Computed values

We ran r²SCAN, harmonic on Ni₃Ge₂ (Pnma, no. 62) and found that its ω_max (r2SCAN) is 344 cm^-1, its r2SCAN minimum phonon frequency ω_min over cell-doubling modes (< 0 if imaginary) is 48 cm^-1, its band-edge frequency ratio f_upper/f_lower of the first phononic bandgap calculated with r2SCAN (1 if no gap exists) is 1, its one-dimensional root-mean-square displacement of germanium at 0 K from r2SCAN is 0.0407 Å, its Ge phonon band center from r2SCAN is 169 cm^-1 and its ⟨F⟩_Ge (r²SCAN) is 141 N/m.

When a CoNi₄Be(1 0 3) slab (P4/mmm, no. 123) is calculated with r2SCAN, the E_surf is 2.30 J m-2.